DFT results

* MgHg5S6 (C222): HSE calculated band-gap energy 1.04 eV
* Mn4C3O (#166): MACE-MPA-0 (machine-learned potential) Voigt–Reuss–Hill shear modulus 63.21 GPa, Hill-averaged Young's modulus 155.4 GPa, elastic constant C11 195.4 GPa, elastic constant C12 67.11 GPa, elastic constant C13 34.10 GPa, elastic constant C33 201.8 GPa